First-principles data

Nb3IrNi2 (space group P4/mmm) | PBEsol | density of electronic states g(E) within roughly 0.4 eV on either side of the Fermi level 0.930 states/eV per atom
MgSc2Cd (space group Fm-3m) | TPSS | ΔE$_f$ -0.17 eV per atom
YAu2Sn (space group I4/mmm) | PET-MAD-S 1.6 (machine-learned potential) | ΔE$_f$ -0.70 eV per atom
AlN$_3$Sc$_2$ (space group P2/m, #10) | LDA | calculated lowest direct band-gap energy E$_{dir}$ 0.210 eV
MgTlAlSeTe3 (space group P1) | PBEsol | ΔE$_f$ -0.46 eV per atom
Hg$_4$PbSeTe$_4$ (space group R3m, #160) | GAM | volume per atom 40.3 Å³ per atom
Mg6PtAg (space group I4/mmm) | r2SCAN+rVV10 | density of electronic states g(E) within roughly 0.2 eV on either side of the Fermi level 0.262 states/eV per atom
Rb3YI6 (space group R-3) | HSE03 | lowest Γ-point phonon frequency excluding acoustic modes (imaginary reported as negative) 27.53 cm-1
ordered Zn$_{0.25}$Cd$_{0.75}$Se (space group Amm2, #38) | HSE06 | volume per atom 28.9 Å³ per atom
Mo$_2$NbP$_4$Ta (space group Amm2, #38) | PBEsol (remark: without LO-TO splitting) | ω$_{max}$(Γ) 434 cm-1
Mo$_6$Ti (space group R-3m, #166), fixed VMo$_6$ cell | r2SCAN+D3(BJ) | density of electronic states g(E) within roughly 0.2 eV on either side of the Fermi level 0.466 states/eV per atom
Ge$_7$SSe$_5$Te (space group R3m, #160) | HSE06 | calculated lowest direct band-gap energy E$_{dir}$ 0.503 eV
Mo$_2$NbTaW$_8$ (space group Cm, #8) | PBEsol (remark: doubtful: it relaxed to a cell whose proportions differ from the given one's by over 8%) | density of electronic states g(E) within roughly 0.4 eV on either side of the Fermi level 0.441 states/eV per atom | Hill-averaged shear modulus G$_H$ 135.7 GPa | aggregate Young's modulus Y (VRH) 352.7 GPa | highest Γ-point phonon frequency of the simulation cell 263.8 cm-1 | mixing energy relative to NbW$_4$Mo and TaW$_4$Mo in the Amm2 structure -0.078 meV per atom | VRH Poisson's ratio 0.300
Ag$_2$Al$_2$CdS$_8$Zn$_3$ (space group P1, #1) | mBEEF | average electron effective mass 0.24 m_0
CdZnSeTe (space group P3m1), -1.5% biaxial strain in the (0001) plane | mBEEF | volume per atom 28.6 Å³ per atom
AsN$_6$PZn$_4$ (space group Cm, #8) | vdW-DF-cx | calculated band gap 2.05 eV